| Compound | Symmetry | Method | V/N [A^3/atom] |
|---|---|---|---|
| monoclinic Ti2Rb2O5 | C2/m | hybrid DFT (HSE06) | 17 |
| NaCu2Si | R-3m | DFT (r2SCAN) | 18 |
| cubic Ti4C3N | Pm-3m | DFT (r2SCAN) | 10 |
| InOI | Pmmn | rev-vdW-DF2 | 25 |
| tetragonal Ta7Ti | I4/mmm | DFT (r2SCAN) | 18 |
| cubic HfRbCsCl6 | F-43m | DFT (r2SCAN) | 31 |
| spinel Ga2CdO4 | Fd-3m | DFT (r2SCAN) | 11 |
| triclinic NbGaOCl5 | P-1 | DFT (r2SCAN) | 29 |